Computed values

| Compound | Case | Method | Remark | Result |
|---|---|---|---|---|
| 3C-SiC (F-43m) with P on 1.56% of the Si sites (7.6×10²⁰ cm⁻³) | periodic array of neutral dopants, at the undoped r2SCAN lattice | DFT-r2SCAN | the same calculation in HSE06 missed its lab check | change in optical m* on switching on spin-orbit coupling for the pristine host in the rigid-band approximation (RBA) at the same n-type carrier density 0.0 % |
| 2H-WSe2 (P63/mmc) with Nb on 12.5% of the W sites (2.0×10²¹ cm⁻³) | bulk layered crystal, periodic array of neutral dopants, at the undoped r2SCAN+rVV10 lattice | r²SCAN on r²SCAN+rVV10 geometries | the same calculation in HSE06 missed its lab check | SOC correction to m*_opt for the undoped host with rigid bands filled to the same hole density 9 % |
| arsenic-doped 4H-SiC (P6_3mc) containing 1.0×10²¹ cm⁻³ of substitutional As_C (2.08% of that sublattice) | periodic array of neutral dopants, site beside 4 Si (hexagonal), at the undoped r2SCAN lattice, site symmetry 3m | DFT-r2SCAN | the same calculation in HSE06 missed its lab check; another form is close in energy, and other methods may prefer it | change in optical m* on switching on spin-orbit coupling for the pristine host in the rigid-band approximation (RBA) at the same n-type carrier density 0.0 % |
| aluminum-doped P6₃mc ZnO with 2.08% substitution on the zinc sublattice (8.8×10²⁰ dopant atoms/cm³) | neutral dopants in a periodic supercell, undoped r2SCAN lattice parameters | DFT-r2SCAN | the same calculation in HSE06 missed its lab check | change in optical m* on switching on spin-orbit coupling for the pristine host in the rigid-band approximation (RBA) at the same n-type carrier density 0.0 % |
| F-43m InP containing 6.1×10²⁰ cm⁻³ of Se_P defects (3.12% of P sites) | neutral dopants in a periodic supercell, undoped r2SCAN+rVV10 lattice parameters | DFT-r2SCAN | the same calculation in HSE06 missed its lab check | change in optical m* on switching on spin-orbit coupling for the pristine host in the rigid-band approximation (RBA) at the same n-type carrier density 1 % |
| 3C-SiC (F-43m) with As on 6.25% of the Si sites (3.0×10²¹ cm⁻³) | periodic array of neutral dopants, at the undoped r2SCAN lattice | DFT-r2SCAN | the same calculation in HSE06 missed its lab check | change in optical m* on switching on spin-orbit coupling for the pristine host in the rigid-band approximation (RBA) at the same n-type carrier density 0.0 % |
| titanium-doped P6₃mc ZnO with 2.08% substitution on the zinc sublattice (8.8×10²⁰ dopant atoms/cm³) | neutral dopants in a periodic supercell, undoped r2SCAN lattice parameters | DFT-r2SCAN | the same calculation in HSE06 missed its lab check | change in optical m* on switching on spin-orbit coupling for the pristine host in the rigid-band approximation (RBA) at the same n-type carrier density 0.0 % |
| hexagonal ZnO (P63mc) with H substituting for 6.25% of the O atoms (2.6×10²¹ cm⁻³) | neutral dopants in a periodic supercell, lattice constants fixed at the undoped r2SCAN values, 3m site symmetry | DFT-r2SCAN | the same calculation in HSE06 missed its lab check; another form is close in energy, and other methods may prefer it | change in optical m* on switching on spin-orbit coupling for the pristine host in the rigid-band approximation (RBA) at the same n-type carrier density 0.0 % |